Computed values

tetragonal Pt2CuIn (space group I4/mmm); PBEsol; average DOS within approximately ±0.2 eV of the Fermi level: 0.280 states/eV per atom; ⟨vF⟩: 9.569 10⁵ m/s; GH: 62.30 GPa; E_VRH: 169.2 GPa; elastic stiffness c11: 253.8 GPa; elastic stiffness c12: 167.4 GPa
rhombohedral AlCl3 (space group R-3); optB88-vdW; calculated band gap: 5.3 eV